According to DD-r2SCANH, calcium monoaluminate (P21/m) has an energy by which the lowest direct gap exceeds the band gap with the DD-r2SCANH functional of 0.00 eV. At the DD-r2SCANH with spin-orbit coupling level, Cs3As2Cl9 (R3m) shows an energy by which the lowest direct gap exceeds the band gap with the DD-r2SCANH functional of 0.42 eV. At the DD-r2SCANH with spin-orbit coupling level, tetragonal bismuth(III) oxychloride (P4/nmm) shows an energy by which the lowest direct gap exceeds the band gap with the DD-r2SCANH functional of 0.51 eV. At the DD-r2SCANH with spin-orbit coupling level, tetragonal zirconium oxide sulfide (P4/nmm) shows an energy by which the lowest direct gap exceeds the band gap with the DD-r2SCANH functional of 0.00 eV. At the DD-r2SCANH with spin-orbit coupling level, SrCa3O4 (R-3m) shows an energy by which the lowest direct gap exceeds the band gap with the DD-r2SCANH functional of 0.34 eV. According to DD-r2SCANH with spin-orbit coupling, CsSrH3 (Pm-3m) has an energy by which the lowest direct gap exceeds the band gap with the DD-r2SCANH functional of 0.00 eV. At the DD-r2SCANH with spin-orbit coupling level, scheelite-type barium tungsten oxide shows an energy by which the lowest direct gap exceeds the band gap with the DD-r2SCANH functional of 0.06 eV. According to DD-r2SCANH with spin-orbit coupling, RbKCuP (Pbcm) has an energy by which the lowest direct gap exceeds the band gap with the DD-r2SCANH functional of 0.01 eV.